Relaxed structures from a DFT study of interstitial H near the interface of Al2O3 on Si(001)

They can include metastable forms and reference structures, such as a clean host or a free molecule. Learned potentials proposed many of the starting structures, and made any amorphous part.

A periodic cell (Al108H9O186Si208, charge +1), relaxed in HSE06:
511
Lattice="10.8885 10.8885 0 -10.8885 10.8885 0 0.0498 0.3116 31.9149" pbc="T T T"
O 1.42 4.231 0.093
O -6.871 7.101 0.132
O 4.022 7.104 0.122
O 1.424 15.121 0.086
Si -2.522 2.588 0.549
Si 0.216 5.294 0.541
Si -5.799 5.927 0.536
Si 5.099 5.936 0.526
Si -4.888 10.423 0.5
Si 6.002 10.431 0.502
Si -2.507 13.478 0.538
Si 0.219 16.181 0.538
Si -0.202 0.463 0.674
Si 2.543 3.185 0.717
Si -7.871 8.253 0.729
Si 3.028 8.265 0.713
Si -3.16 8.768 0.664
Si 7.73 8.776 0.662
Si -0.192 11.352 0.674
Si 2.541 14.072 0.719
Si 1.362 6.979 1.793
Si 6.79 6.985 1.846
Si -3.996 12.222 1.818
Si 6.866 12.234 1.839
Si 1.367 17.846 1.817
Si -1.346 4.176 1.89
Si -4.104 6.98 1.85
Si -1.401 9.718 1.887
Si 9.49 9.718 1.891
Si -1.337 15.061 1.888
Si 1.414 1.553 1.976
Si 4.102 4.35 1.97
Si -6.588 9.673 2.005
Si 4.299 9.682 2
Si 1.415 12.442 1.983
Si 4.094 15.233 1.984
Si -5.331 13.748 3.106
Si -2.705 5.6 3.179
Si 0.026 8.327 3.178
Si -8.059 11.046 3.237
Si 2.834 11.046 3.244
Si 5.507 13.731 3.154
Si -2.691 16.496 3.167
Si 0.027 19.214 3.178
Si -0.013 2.854 3.328
Si 2.711 5.695 3.285
Si -0.008 13.752 3.336
Si 2.696 16.548 3.318
Si -5.361 8.27 3.386
Si 5.534 8.281 3.375
Si -2.687 11.035 3.358
Si 8.198 11.037 3.353
Si -4.05 4.221 4.55
Si -6.665 12.418 4.531
Si -4.025 15.113 4.543
Si 1.337 4.311 4.596
Si -1.346 6.971 4.563
Si -9.465 9.666 4.561
Si 1.411 9.68 4.557
Si 4.147 12.433 4.602
Si -1.335 17.856 4.566
Si -1.348 1.518 4.698
Si -6.794 6.957 4.68
Si 4.097 6.978 4.677
Si -4.016 9.646 4.708
Si 6.872 9.654 4.71
Si -1.331 12.395 4.694
Si 1.372 15.139 4.651
Si 2.99 3.116 5.739
Si 0.005 0.071 5.946
Si 5.513 5.593 5.938
Si -2.722 2.898 5.994
Si -5.408 5.562 5.96
Si 0.006 5.638 5.99
Si -8.151 8.328 5.996
Si -2.651 8.291 6.023
Si 2.74 8.35 5.99
Si 8.228 8.281 6.012
Si 0.067 11.019 5.972
Si -5.398 11.056 6.002
Si 5.478 11.055 5.994
Si -2.7 13.789 5.988
Si 2.762 13.767 5.973
Si 0.012 16.507 5.979
H -8.686 12.955 6.642
Si -1.352 4.257 7.337
Si -4.05 6.925 7.337
Si 6.848 6.933 7.347
Si 1.389 6.985 7.347
Si -6.783 9.682 7.34
Si -1.285 9.673 7.345
Si 1.408 12.391 7.336
Si -1.334 15.14 7.347
Si 4.123 15.116 7.331
Si 4.182 4.288 7.359
Si 9.57 9.641 7.367
Si 4.106 9.694 7.35
Si -4.035 12.413 7.358
Si 6.832 12.411 7.364
Si 1.387 17.85 7.352
Si 1.178 1.273 7.565
Si -0.029 2.898 8.747
Si -2.691 5.599 8.726
Si 2.761 5.608 8.689
Si -5.408 8.309 8.692
Si 0.047 8.335 8.724
Si 5.474 8.311 8.691
Si -2.654 11.036 8.697
Si 2.748 11.035 8.718
Si 8.214 11.035 8.702
Si -5.411 13.761 8.707
Si 0.029 13.753 8.691
Si 5.465 13.775 8.71
Si -2.688 16.476 8.722
Si 2.771 16.479 8.69
Si 0.043 19.199 8.728
Si -8.121 10.962 8.788
Si 1.409 4.234 10.046
Si -4.023 9.669 10.039
Si 6.856 9.663 10.049
Si 4.113 12.4 10.046
Si 1.399 15.117 10.035
Si -1.352 1.493 10.122
Si -4.049 4.229 10.072
Si -6.758 6.939 10.069
Si 4.131 6.945 10.074
Si -1.328 6.986 10.057
Si -9.516 9.633 10.143
Si 1.392 9.681 10.1
Si -6.777 12.406 10.055
Si -1.318 12.397 10.09
Si -4.048 15.116 10.075
Si -1.334 17.861 10.066
Si 2.737 2.848 11.407
Si -5.358 5.613 11.447
Si 0.039 5.618 11.375
Si -2.682 8.323 11.447
Si 2.756 8.297 11.427
Si 8.204 8.319 11.449
Si -5.368 11.062 11.37
Si 5.513 11.065 11.372
Si -2.716 13.744 11.443
Si 2.738 13.737 11.396
Si -5.361 16.499 11.446
Si 0.042 16.495 11.377
Si 0.019 0.135 11.498
Si -2.734 2.863 11.461
Si -8.125 8.269 11.451
Si 0.026 11.031 11.481
Si -1.352 4.291 12.709
Si -6.707 9.683 12.678
Si 4.179 9.684 12.678
Si -6.73 15.069 12.701
Si 4.156 15.066 12.696
Si -1.353 15.176 12.708
Si 1.397 1.516 12.825
Si 1.378 6.934 12.786
Si -4.063 12.373 12.837
Si 1.4 12.407 12.818
Si 6.816 12.37 12.847
Si 1.374 17.806 12.8
Si -3.989 6.964 12.857
Si -1.37 9.685 12.854
Si 9.51 9.677 12.865
Si -3.992 17.85 12.859
Si 2.817 5.518 14.015
Si 2.821 16.398 14.021
Si -0.056 2.942 14.064
Si -5.364 8.42 14.109
Si 5.521 8.42 14.109
Si -8.031 10.987 14.067
Si 2.855 10.99 14.065
Si -0.054 13.828 14.062
Si -2.613 5.571 14.229
Si -0.015 8.276 14.167
Si -5.442 13.753 14.171
Si 5.441 13.756 14.175
Si -2.613 16.456 14.228
Si -0.016 19.159 14.173
Si -2.743 11.036 14.276
Si 8.141 11.036 14.282
Si -6.738 6.964 15.264
Si 4.15 6.964 15.264
Si 1.437 4.186 15.364
Si -9.449 9.665 15.363
Si 1.44 9.666 15.362
Si 1.436 15.07 15.367
Si -1.398 1.653 15.521
Si -1.396 12.541 15.52
Si -4.054 15.083 15.53
Si 6.835 15.084 15.53
Si -6.791 12.364 15.557
Si 4.095 12.364 15.559
Si -1.291 6.94 15.682
Si -4.122 9.686 15.714
Si 6.762 9.684 15.717
Si -1.294 17.825 15.685
Si 0.459 0.598 16.401
Si 0.457 11.484 16.402
Si -5.191 5.902 16.646
Si 5.695 5.899 16.645
Si 2.671 8.13 16.618
Si -8.738 13.169 16.565
Si 2.149 13.166 16.567
Si 2.672 19.018 16.619
Si 0.516 5.801 16.762
Si 0.516 16.688 16.762
Si -2.914 8.104 17.025
Si -2.935 13.614 17.044
Si 7.952 13.614 17.045
Si -2.917 18.99 17.026
O 1.566 7.015 17.145
Si -5.292 11.323 17.091
Si 5.595 11.324 17.092
O 1.565 17.903 17.143
O -4.037 6.913 17.276
O -4.04 17.8 17.277
O -3.922 12.271 17.503
O 6.966 12.271 17.503
H 0.145 0.301 17.826
H 4.92 5.341 17.769
O -7.301 8.709 17.799
O 3.587 8.709 17.799
H 0.143 11.189 17.828
H 4.922 16.233 17.77
O 2.178 2.353 18.223
O 0.435 5.04 18.208
O 2.178 13.24 18.226
O 0.436 15.928 18.209
O -2.369 8.757 18.388
O 8.519 8.756 18.388
O -2.606 3.347 18.47
O -2.606 14.235 18.469
O -5.691 11.265 18.722
O 5.197 11.267 18.723
Al 1.062 3.625 19.252
O -9.403 10.032 19.284
O 1.486 10.032 19.285
Al -9.277 11.74 19.289
Al 1.611 11.74 19.29
Al 1.062 14.513 19.253
Al -3.862 11.775 19.409
Al 7.027 11.775 19.409
Al -7.158 8.261 19.457
Al 3.73 8.262 19.457
O 2.499 4.665 19.603
O -5.459 7.606 19.614
O 5.428 7.606 19.615
O -2.105 11.494 19.603
O 8.783 11.494 19.603
O 2.499 15.553 19.604
O 0.344 2.049 19.682
O 0.343 12.937 19.683
Al 1.16 6.043 19.759
O -5.481 15.589 19.828
O 5.408 15.588 19.827
Al 1.16 16.931 19.759
O -2.971 5.609 19.862
Al -2.243 9.631 19.931
Al 8.646 9.631 19.93
O -2.971 16.497 19.861
O 2.244 7.472 19.998
O 2.244 18.361 19.997
Al -3.252 3.773 20.146
Al -4.632 6.148 20.051
O -0.198 7.199 20.096
Al -3.253 14.661 20.146
Al -4.632 17.037 20.052
O -0.198 18.088 20.096
O -3.981 10.162 20.306
O 6.908 10.162 20.305
O -4.307 13.184 20.31
O 6.582 13.184 20.311
Al 0.854 8.778 20.355
Al -6.442 11.098 20.409
Al 4.445 11.099 20.409
Al 0.854 19.666 20.355
O -7.986 11.942 20.498
O 2.901 11.942 20.499
Al -1.056 1.596 20.628
Al 3.903 4.423 20.585
O 0.279 4.67 20.577
Al -1.057 12.484 20.629
Al 3.903 15.311 20.585
O 0.279 15.559 20.577
Al -1.769 6.628 20.703
O -6.601 9.404 20.688
O 4.288 9.405 20.688
Al -1.769 17.516 20.703
O -0.722 9.619 20.808
O -0.722 20.508 20.808
Al -4.863 8.716 20.966
Al 6.025 8.717 20.966
O -2.811 8.104 21.081
O -2.811 18.992 21.081
O -1.819 3.126 21.157
O -1.82 14.014 21.157
O -6.749 13.917 21.634
O 4.139 13.917 21.634
O -4.771 6.606 21.796
O 6.118 6.605 21.796
O -5.654 11.617 21.916
O 5.235 11.618 21.916
O -0.272 0.922 22.039
O 3.414 5.489 22.015
O -0.272 11.81 22.039
O 3.414 16.378 22.015
Al -0.449 4.436 22.146
O 1.376 9.197 22.113
Al -8.067 12.785 22.057
Al 2.82 12.786 22.057
Al -5.031 13.384 22.062
Al 5.858 13.384 22.062
O -3.953 14.939 22.053
O 6.936 14.939 22.053
Al -0.448 15.324 22.146
O 1.377 20.086 22.111
O -1.8 5.688 22.23
O -1.8 16.576 22.23
O 1.541 3.106 22.387
O 1.54 13.996 22.386
Al -0.243 10.028 22.517
Al -0.242 20.916 22.517
O -4.668 9.135 22.731
O 6.22 9.135 22.731
Al 4.663 6.46 22.758
Al 4.663 17.349 22.758
Al -2.68 8.439 22.885
Al 8.209 8.44 22.884
Al -4.218 10.927 22.906
Al 6.671 10.927 22.906
O -3.521 12.554 22.906
O 7.369 12.555 22.906
Al -2.557 3.115 22.964
Al 2.179 4.637 22.983
Al -2.558 14.004 22.963
Al 2.18 15.526 22.983
Al -3.659 5.57 23.098
O 0.725 5.598 23.054
Al -3.659 16.459 23.097
O 0.726 16.487 23.054
O -0.891 8.298 23.182
O -0.89 19.187 23.181
O -6.899 7.961 23.256
O 3.989 7.96 23.256
O -2.538 10.21 23.252
O 8.351 10.211 23.251
O -8.712 11.762 23.319
O 2.175 11.764 23.319
O -0.811 3.162 23.432
Al -8.457 8.759 23.405
Al 2.431 8.758 23.406
O -0.812 14.049 23.432
Al 0.437 1.8 23.5
Al 0.435 12.688 23.501
Al 0.022 6.987 23.944
Al 0.023 17.876 23.943
O -3.228 7.145 23.956
O -5.592 13.617 23.968
O 5.298 13.618 23.968
O -5.393 16.452 23.991
O 5.495 16.452 23.99
O -3.228 18.034 23.956
O -0.138 10.815 24.241
O -0.137 21.703 24.241
O -2.919 4.348 24.303
Al -5.903 9.172 24.273
Al 4.985 9.172 24.272
O -2.919 15.236 24.303
O 2.993 15.033 24.448
O 2.992 4.147 24.45
O -5.156 10.821 24.49
O 5.733 10.822 24.491
O 1.473 7.83 24.572
O 1.474 18.719 24.571
O -7.686 9.743 24.72
O 3.203 9.745 24.718
Al -6.128 15.089 24.708
Al 4.761 15.089 24.708
Al -1.75 10.471 24.834
Al 9.139 10.472 24.834
Al -8.739 11.321 25.074
Al 2.151 11.321 25.074
Al -5.801 12.306 25.084
Al 5.087 12.307 25.084
O 1.054 2.048 25.284
O 1.054 12.936 25.285
O -0.612 6.146 25.358
O -0.613 17.036 25.357
Al -2.004 5.064 25.587
Al -3.482 7.679 25.644
Al 7.406 7.679 25.642
O -5.17 8.291 25.643
O 5.718 8.291 25.643
Al -2.004 15.953 25.586
O -2.321 9.035 25.698
O 8.565 9.037 25.697
O -7.434 12.448 25.671
O 3.455 12.449 25.671
Al 2.343 3.129 25.844
Al 2.342 14.019 25.844
Al 2.012 8.437 26.191
O -2.339 11.473 26.19
O 8.55 11.476 26.189
Al 2.015 19.327 26.189
O -3.148 6.102 26.441
O -9.437 10.221 26.437
O 1.449 10.219 26.434
O -3.148 16.991 26.439
O -6.369 15.229 26.484
O 4.52 15.23 26.484
O 1.864 4.875 26.628
O -5.008 12.889 26.567
O 5.88 12.891 26.566
O 1.864 15.765 26.621
O -1.011 4.225 26.811
O 3.481 7.433 26.752
O -1.009 15.114 26.809
O 3.482 18.321 26.752
Al 0.285 5.749 26.922
Al 0.287 16.638 26.92
Al 3.429 5.702 27.061
Al 3.426 16.59 27.06
O 0.811 7.52 27.182
Al -3.528 12.248 27.185
Al 7.36 12.249 27.184
O 0.813 18.41 27.179
Al -5.685 8.113 27.417
Al 5.204 8.114 27.417
Al -2.649 9.755 27.354
Al 8.239 9.755 27.353
O -3.631 8.29 27.669
O 7.258 8.289 27.669
Al -10.465 10.864 27.74
Al 0.422 10.865 27.737
O -8.106 13.753 27.707
Al -6.137 13.752 27.685
O 2.781 13.755 27.708
Al 4.751 13.753 27.685
O -0.938 9.728 27.948
O -0.939 20.618 27.946
Al -1.212 2.982 27.991
Al -1.21 13.872 27.989
Al -3.26 6.592 28.164
O -3.822 10.882 28.229
O 7.066 10.882 28.227
O -2.917 13.534 28.17
O 7.97 13.532 28.173
Al -3.258 17.481 28.161
O -0.258 1.528 28.323
O -5.219 6.542 28.26
O 5.669 6.541 28.255
O -0.259 12.416 28.323
O -6.188 9.421 28.385
O 4.702 9.421 28.388
O -1.446 6.901 28.542
Al -0.236 8.14 28.478
O -1.443 17.788 28.536
Al -0.235 19.029 28.474
O 0.51 5.239 28.687
O 0.514 16.128 28.684
Al 1.916 4.206 28.761
O 3.341 5.271 28.832
O -6.436 12.242 28.795
O 4.452 12.242 28.793
Al 1.917 15.093 28.768
O 3.34 16.161 28.832
O -9.081 10.957 28.939
O 1.807 10.956 28.932
Al -8.164 12.439 28.946
Al 2.724 12.438 28.945
O -5.264 14.666 28.96
O 5.623 14.667 28.962
Al -5.42 10.746 29.127
Al 5.469 10.748 29.129
O -2.915 5.227 29.286
O -2.914 16.118 29.285
Al 5.019 5.4 29.41
Al 5.017 16.288 29.414
Al -3.579 14.529 29.526
Al 7.307 14.527 29.529
Al -1.069 5.416 29.618
Al -1.065 16.306 29.617
O -0.985 3.513 29.679
O -0.983 14.404 29.676
O 1.662 2.728 29.846
O 1.662 13.614 29.847
O 0.566 8.607 29.88
O 0.565 19.499 29.876
Al -0.007 2.095 30.152
Al -0.007 12.982 30.155
Al -9.484 9.96 30.377
Al 1.408 9.96 30.37
O -5.181 10.898 30.85
O 5.717 10.907 30.85
O 0.413 11.348 31.034
O -10.481 11.353 31.035
O -5.368 16.466 31.032
O 5.512 16.463 31.039
O -0.609 6.001 31.182
H -2.686 8.697 31.201
H 8.21 8.707 31.2
O -3.345 14.066 31.156
O 7.538 14.066 31.161
O -0.603 16.895 31.178
O -8.297 9.624 31.533
O 2.614 9.631 31.508
H -7.508 13.741 31.549
H 3.383 13.744 31.55
O -1.101 2.007 31.897
O -1.087 12.898 31.885
